crystal  symmetry  case  theory  remark  result
elementary step Rh(CH2CHCH2)(CO)2* + O* ⟶ Rh(CO)2* + CH2CHCH2O* on O-precovered Rh(111) at 7.9 O per nm²  -  cell cross-section 1.01 nm^2  r2SCAN+rVV10//rev-vdW-DF2  the same calculation in rev-vdW-DF2 missed its lab check on clean surfaces' barriers; the layer rearranges into a higher form than its reference, and a lower one may exist; the barrier may be too high, as the path starts above the reactants' lowest state; the search may have missed a lower arrangement of the layer; the barrier may be too low, as DFT didn't follow the whole path; DFT didn't follow the whole path; the slab's lower magnetic state isn't used  Ea relative to separately adsorbed reactants 2.66 eV
reaction Al(hfac)I* → AlI* + hfac* on Al/Cu-terminated η2-CuAl(001) (axes b < c < a)  -  hfac: hexafluoroacetylacetonate  harmonic transition-state theory on rev-vdW-DF2  this method missed its lab check on barriers; the barrier may be too low, as DFT didn't follow the whole path  log10 of the rate constant of the forward reaction in s⁻¹ at 200 °C -3.7; log10 of the rate constant of the forward reaction in s⁻¹ at 300 °C -0.7; log10 of the rate constant of the forward reaction in s⁻¹ at 400 °C 1.4; base-10 logarithm of the per-site reverse rate constant in s⁻¹ at 300 °C and unit coverages 5.8
amorphous oxide with a metal composition of In:Ga:Zn = 3:2:1  -  Ga atom (bonded to 4 O; to 5 O without the defect; 3.87 Å from the defect) at an O vacancy with one H 6.8 Å away (charge +1; as H on metal; the missing O was bonded to 2 In, 1 Ga and 1 Zn; the metals nearest to the vacant site are Zn at 1.9 Å, In at 1.9 Å, Ga at 2.3 Å, In at 2.5 Å and In at 3.4 Å)  LAK on r2SCAN geometries  such values missed their lab check; a learned potential made the glass; includes a lasting rearrangement of the glass  ⁷¹Ga quadrupole coupling C_Q (eQV_zz/h) 20.2 MHz
RhAl  Pm-3m  dissolved Nb, rich limits set by the pure elements or spontaneous vacancies, ignoring other compounds  PBEsol on r2SCAN geometries  the same calculation in r2SCAN missed its lab check; this route is in doubt  equilibrium activation energy for diffusion by the Rh vacancy mechanism, relative to its most stable site (Rh-rich limit) 8.34 eV; activation energy for Rh-vacancy-mediated diffusion at equilibrium under Al-rich conditions, referenced to the most stable site 3.46 eV
β-Ga2O3  -  Zn_Ga–Zr_Ga, charge +1, spin 1/2, on the Ga site with 4 O at a mean 1.84 Å and the Ga site with 6 O at a mean 2.00 Å, about C1 symmetry, nucleus: Ga with 4 O at 1.83 to 1.87 Å, 3.19 Å from the atom with the most spin  r2SCAN on HSE06 geometries  -  e²qQ/h for ⁶⁹Ga 19.0 MHz; integrated spin magnetization in the atom's Voronoi volume -0.003 electrons
amorphous indium-gallium oxide (1:5 In:Ga)  -  O atom (neighbours Ga at 1.80 Å (which has 4 O), Ga at 1.91 Å (6 O), Ga at 1.94 Å (6 O)), non-defective cell, melt-quench realization 2, spectrum broadened by 1 eV, photon energies calibrated using the experimental ZnO peak  r2SCAN with half a core hole  such values missed their lab check; a learned potential made the glass  onset energy of the oxygen K-edge NEXAFS spectrum at the 0.25 Mb level 533.09 eV; E_centroid (O K-edge XAS, 528–548 eV) 539.65 eV; position of the 1st of 2 absorption peaks at the O K edge 534.9 eV; O K-edge XAS peak position (peak 2 of 2) 540.5 eV
bare Cu(111)  -  one impact of a neutral 50 eV Ar atom, incident at 30° from the normal, on a line that passes 0.44 Å from Cu at the top and 1.77 Å from Cu at the top, slab at 0 K, depths below the host's highest atom, negative above it  r2SCAN molecular dynamics  one trajectory, not a mean  instantaneous projectile kinetic energy (t = 23.6 fs) 10.03 eV; instantaneous projectile kinetic energy (t = 32.6 fs) 12.44 eV; instantaneous projectile kinetic energy (t = 48.4 fs) 13.30 eV; instantaneous projectile kinetic energy (t = 64.5 fs) 13.68 eV; instantaneous projectile kinetic energy (t = 72.5 fs) 13.74 eV; instantaneous projectile kinetic energy (t = 88.5 fs) 13.76 eV
bare (110)-oriented molybdenum surface  -  C atom (bonded to H, 2 C and Ru; one of 4 alike) of intact adsorbed (2,4-dimethylpentadienyl)(ethylcyclopentadienyl)ruthenium, surface coverage 0.89 nm⁻²  r2SCAN ΔSCF on r2SCAN+rVV10 geometries  its lab check passed, but had no case like this; partly dissociated, with a bond stretched by over 18%; a charge-transfer final state, so the main line may lie higher  binding energy of the C 1s photoemission line (zero at the Fermi level, calibrated using one measured line) 284.70 eV
reaction Ru(cymene)(chd)* → Ru(chd)* + cymene* on Ru(10-15) precovered with 5.9 NH per nm²  -  1.69 nm² cell, chd: 1,3-cyclohexadiene, cymene: p-cymene  RPBE//rev-vdW-DF2  the layer rearranges into a higher form than its reference, and a lower one may exist; an adsorbate's ring lies on the surface, and has nearly left its metal; an adsorbed state may be short-lived; the barrier may be far too high, as the path may not begin at the reactant's lowest pose; the search may have missed a lower arrangement of the layer; the reactant is unbound in this method, so this means little  ETS − EIS, with the adsorbed reactant as initial state 0.74 eV
α-cristobalite SiO2(101) slab terminated by 4.9 single Si–OH groups per nm² of surface  -  etch step (*O)SiCl3 + HCl(g) → *OH + SiCl4(g) (HCl breaking the last Si-O back bond; once the site has reacted with 2 HCl), supercell cross-section 1.63 nm²  transition-state theory on r2SCAN+rVV10  this method missed its lab check on barriers  log10 of the elementary-step rate per free surface site in s⁻¹ from the gas at p = 1 Torr and T = 25 °C -21.6; log10 of the elementary-step rate per free surface site in s⁻¹ from the gas at p = 1 Torr and T = 250 °C -11.5; log10 of the elementary-step rate per free surface site in s⁻¹ from the gas at p = 1 Torr and T = 600 °C -6.0; decadic logarithm of the barrier-crossing rate constant in s⁻¹ from the adsorbed state at 25 °C -19.8; decadic logarithm of the barrier-crossing rate constant in s⁻¹ from the adsorbed state at 250 °C -6.3; decadic logarithm of the barrier-crossing rate constant in s⁻¹ from the adsorbed state at 600 °C 0.9
amorphous indium-zinc oxide (2:1 In:Zn)  -  O atom (bonded to 3 In; 3.77 Å from the defect) at an O vacancy (charge 0; the missing O was bonded to 3 In and 1 Zn; nearest metals Zn at 1.8 Å, In at 1.8 Å, In at 2.5 Å, In at 2.7 Å and Zn at 3.8 Å)  DFT (r2SCAN)  such values missed their lab check; a learned potential made the glass; the sign means little, as η is near 1  C_Q(¹⁷O) 4.33 MHz; ηQ 0.98
an extra W atom in organosilicate glass (SiCOH) with one methyl group to each Si  -  mean over cells' lowest sites  PBEsol on r2SCAN geometries  not checked against measurements; the glass is a bond-switching model  (2+/+) defect level above the top of the valence band 0.73 eV; (+/0) defect level above the top of the valence band 1.92 eV